Computed values

HSE06 run on 4H-CSi, P substituting for Si next to vanadium substituting for Si, 4H polytype, charge +1, spin 1/2, on the quasi-cubic site of Si and the quasi-cubic site of Si, about C1 symmetry, nucleus: C with 3 Si at 1.87 to 1.88 Å and 1 V at 1.98 Å, 1.98 Å from the atom with the most spin finished: principal ¹³C hyperfine coupling constant of smallest magnitude = -18.0 MHz, principal ¹³C hyperfine coupling constant of intermediate magnitude = -20.1 MHz, principal ¹³C hyperfine coupling constant of largest magnitude = -21.8 MHz, part of the ¹³C hyperfine constant a_iso due to core-electron spin polarization = 3.23 MHz